Simulation summary

Compound	Space group	System	Theory	Remark	Calculated band gap [eV]	expt.
In2BP2As	Cm	-	HSE	-	0.70	-
Na2AlScTe4	P2/m	-	revTPSS	doubtful: the gap is so narrow that the bands may be crossed or inverted	0.02	-
ZrAu2Al2	P4/nmm	(100) surface, 4.1 Å film	HSE	-	0.00	-
(100)-oriented MgCdZn4O6 surface	C2/m	6.5 Å thick	HSE	-	2.21	-
Mg2Sc3Pd4	P-3m1	-	rev-vdW-DF2	-	0.00	-
(100)-oriented LaCoGe3 surface	I4mm	4.3 Å thick	r²SCAN	-	0.00	bulk LaCoGe3 (I4mm): band gap 0 eV (a metal, no gap)
(110)-oriented Sc2ZnGa surface	Fm-3m	9.3 Å thick	GGA-PBEsol	-	0.00	-
V4Al3	I4/mmm	(100) surface, 4.7 Å film	DFT-LDA	-	0.00	-
SnPt2S2Se4	C2/m	sheet, thickness 1 layer	HSE06+D3	-	2.26	-
Ti3Se	I-4	-	PBEsol+DMFT	-	0.00	-
Ni6Au2Sn7Pb5	Pm	-	HSEsol	-	0.00	-
ScHf2Zn9	-	(100) film, roughly 8 angstroms thick, using the ordered phase's crystallographic axes	HSE	-	0.00	-